r2SCAN predicts that the (0001) surface plane of rhombohedral Ge5Te6 [R-3m, No. 166] has a surface energy of 0.06 J/m2.